Compound, Symmetry, System, Method, Remark, Result
Mo₂LaCsO₈, No. 164, -, PBE0, -, calculated minimum direct band gap 6.453 eV
CuYOTe, No. 129, pressure: 5 GPa, DFT (PBEsol), without LO-TO splitting, maximum zone-center phonon frequency (no LO-TO splitting) 512 cm-1
ordered Cu₂Sn₀.₅Ge₀.₅S₃, No. 8, biaxially strained by +1% in the (100) plane, DFT (PBEsol), -, volume 19.0 Å^3/atom
IrNiRu, No. 107, -, DFT (PBEsol), -, Debye temperature Θ_D from the average sound velocity 467.7 K
AlZrSc₂N, No. 123, -, hybrid DFT (HSE06), doubtful: it includes the strain energy of another functional's geometry, formation enthalpy -1.10 eV atom⁻¹
Al₂GaB₂P₅, No. 44, -, BEEF-vdW, -, calculated minimum direct band gap 0.638 eV
ordered In₀.₈Al₀.₂P₀.₂As₀.₈, No. 44, pressure: 4.5 GPa, hybrid DFT (HSE06), -, calculated energy gap 1.33 eV
ordered Hg₀.₄Zn₀.₆S₀.₈Se₀.₂, No. 160, -, DFT (r2SCAN), -, theoretical density 5.901 g/cm^3; average nearest-neighbor distance 2.394 Å; unit-cell edge length a 3.977 Å; lattice parameter c 49.57 Å; average distance from the Hg site to its 4 nearest neighbors 2.544 Å
InMg₅, No. 155, -, MS0, -, density of electronic states g(E) within roughly 0.2 eV on either side of the Fermi level 0.406 states/eV per atom
BiMgSbF₈, No. 8, -, optB86b-vdW, -, volume 14.1 Å^3/atom
Sr2AuAs, R3m, -, SCAN0, -, calculated minimum direct band gap 1.621 eV
AlTlZnSeTe₃, No. 1, -, HSE12, -, "calculated minimum direct band gap 1.573 eV; reciprocal of the direction-averaged inverse hole effective mass 0.273 mₑ; shear modulus (VRH average) 18.12 GPa; Young's modulus (Voigt–Reuss–Hill average) 45.46 GPa; Poisson's ratio (Voigt–Reuss–Hill average) 0.254; speed of sound (longitudinal, polycrystalline) 3.086 km/s"